First-principles data

HSE06 gives C on Si's site next to F on O's site in alpha-quartz SiO2 (P3221) (charge 0, spin 1/2, about C1 symmetry, nucleus: Si with 4 O at 1.61 to 1.64 Å, 2.66 Å from the atom with the most spin) a net spin on the atom (in its Voronoi cell) of 0.004 electrons, a net s spin on the atom (in its PAW sphere) of 0.001 electrons, a net p spin on the atom (in its PAW sphere) of 0.002 electrons and a net d spin on the atom (in its PAW sphere) of 0.002 electrons.
B3LYP-D4/C-PCM gives the breaking of the silicon-silicon bond in SiH2(OH)-Si(OH)3 (a molecular model of silicon) by the HF2⁻ ion in water (3 further explicit waters, etchant at 1 mol/L, associative path) (remark: this method missed its lab check; B3LYP-D4 and ωB97M-V disagree, so the saddle may be misplaced) a Gibbs energy rise at 25 °C (between the two points that set ωB97M-V's barrier) of 103.2 kJ/mol.
rev-vdW-DF2 predicts that Mo(NH2)Cp2 adsorbed on Mo/N-terminated β-Mo2N(001) (remark: this method missed its lab check) has a formation energy (against Mo(s), CH4(g), NH3(g) and H2(g)) of 8.13 eV.
ωB97M-V without VV10//ωB97X-D3(BJ) predicts that gaseous TaOBr (name: bromooxotantalum) (remark: not checked against measurements; a ground state's spin is unsure) has a mean static electronic polarizability of 11.9 Å³.
HSE06 (relaxed in HSE06) gives oxygen vacancy in amorphous mixed Ga–Zn oxide, metal ratio Ga:Zn = 1:2 (mean over samples) (remark: a learned potential made the glass; not checked against measurements) a long-range migration barrier from the deepest site (charge +2) of 1.56 eV.
ωB97M-V//ωB97X-D3(BJ) predicts that the NiPr2⁻ + SiH3 fragmentation channel in DEA to gaseous SiH3(NiPr2) (remark: not checked against measurements) has a thermochemical threshold energy at 0 K of 3.05 eV.
rev-vdW-DF2 predicts that F* on Al/Ni-terminated NiAl(110) (the most weakly bound atom of an adsorbed layer of 10.0 F atoms/nm² (7 per cell), with the others left on the surface, most stable site) (remark: metastable, as a structure with a displaced host atom lies lower) has a vibrational frequency of F in the fixed host (lowest of three modes) of 217 cm⁻¹, a vibrational frequency of F in the fixed host (middle of three modes) of 227 cm⁻¹ and a vibrational frequency of F in the fixed host (highest of three modes) of 433 cm⁻¹.
r2SCAN gives an O atom (neighbours Ga at 1.86 Å (which has 4 O), In at 2.10 Å (3 O), In at 2.19 Å (6 O); 2.96 Å from the defect) at an O vacancy holding one H (charge 0; as H on metal; the missing O was bonded to 2 In and 1 Zn; nearest metals Zn at 1.7 Å, In at 2.3 Å, In at 2.4 Å, Ga at 3.2 Å and Ga at 3.7 Å) in low-density amorphous InGaZnO4 (4.75 g/cm³) (remark: not checked against measurements; a learned potential made the glass; this form is never the stable one in HSE06) an isotropic ¹⁷O hyperfine coupling of -79.0 MHz, a principal ¹⁷O hyperfine value (smallest in size) of -69.5 MHz, a principal ¹⁷O hyperfine value (middle in size) of -69.8 MHz and a principal ¹⁷O hyperfine value (largest in size) of -97.8 MHz.
r2SCAN-D4/SMD//B3LYP-D4 gives the rupture of the Si–N bond of Si(NH2)2F-NHSiH3 (a model cluster for silicon nitride) by a water molecule with the aid of ethane-1,2-diamine in aqueous solution (3 further explicit waters, etchant at 1 mol/L, associative path) (remark: this method missed its lab check) a Gibbs energy of the reactant complex relative to the separated reactants (25 °C) of 17.8 kJ/mol, a Gibbs energy of the first transition state relative to the separated reactants (Si-O forms, 25 °C) of 43.8 kJ/mol, a Gibbs energy of the first intermediate relative to the separated reactants (adduct, 25 °C) of 24.6 kJ/mol, a Gibbs energy of the second transition state relative to the separated reactants (H transfer, 25 °C) of 23.2 kJ/mol, a Gibbs energy of the second intermediate relative to the separated reactants (adduct, 25 °C) of 9.3 kJ/mol and a Gibbs energy of the third transition state relative to the separated reactants (H transfer, 25 °C) of 15.8 kJ/mol.
r2SCAN + spin-orbit coupling + Boltzmann transport with a constant mean free path predicts that D0a TaNi3 (r2SCAN structure, axes a < c < b) (remark: the same calculation in r2SCAN missed its lab check; so anisotropic that a polycrystal's value can lie far from the mean) has an ordinary weak-field Hall coefficient at 295 K (negative if electron-like) (field along a) of 3.19 ×10⁻¹⁰ m³/C, an ordinary weak-field Hall coefficient at 295 K (negative if electron-like) (field along b) of -0.333 ×10⁻¹⁰ m³/C, an ordinary weak-field Hall coefficient at 295 K (negative if electron-like) (field along c) of 0.118 ×10⁻¹⁰ m³/C and an ordinary weak-field Hall coefficient at 295 K (negative if electron-like) (averaged over directions) of 0.992 ×10⁻¹⁰ m³/C.
HSE06-D3(BJ) on r2SCAN+rVV10 geometries predicts that a 5-layer stack of WS2 in AbA BcB AbA BaB CbC stacking (sites lettered from the bottom, anions in capitals) (remark: not checked against measurements) has an electrostatic potential step (vacuum above minus below) of 49.5 mV and an out-of-plane 2D polarization (positive upward) of 0.438 pC/m.
ωB97M-V//ωB97X-D3(BJ) predicts that gaseous Sn(CH2SiMe3)Cl3 (name: trichloro(trimethylsilylmethyl)tin) has a Cl 3p share of the extra electron's orbital in the relaxed anion of 35 %, a Sn 5s share of the extra electron's orbital in the relaxed anion of 27 %, a Sn 5p share of the extra electron's orbital in the relaxed anion of 26 %, a C 2p share of the extra electron's orbital in the relaxed anion of 6 % and a root-mean-square radius of the extra electron's orbital in the relaxed anion of 2.3 Å.
rev-vdW-DF2 predicts that CH3C(CH3)C(CH3)CH3 on the Al-terminated (100) surface of RuAl has a shortest bond from adsorbate C to surface Al of 2.07 Å and a longest C-C bond length within the adsorbate of 1.60 Å.
rev-vdW-DF2 gives loss of one H atom from adsorbed CHNH2 to the surface, forming CNH2* and H*, on Al-terminated Al3Ta(110) (remark: not checked against measurements) a reaction energy (each species adsorbed separately) of 0.79 eV.
ωB97M-V//ωB97X-D3(BJ) predicts that the gas-phase dissociation SnCl2(NMe3)⁻ (in loosely held pieces) → SnCl2⁻ + NMe3 (remark: not checked against measurements) has a dissociation energy at 0 K of 0.23 eV.
HSE06 (partly with r2SCAN force constants) + T-matrix gives an antimony-on-arsenic substitution (Sb(As)) in zinc-blende aluminum arsenide (neutral) (remark: not checked against measurements) a resonant phonon-scattering frequency of 2.3 THz.